Ga₅Sr₂Zn₃ (P4̄m2)
functional: r2SCAN meta-GGA
interband ε2 (0.5 eV): 61
interband ε2 (0.75 eV): 34
interband ε2 (1 eV): 25
interband ε2 (1.25 eV): 18
interband ε2 (1.5 eV): 14
interband ε2 (2 eV): 22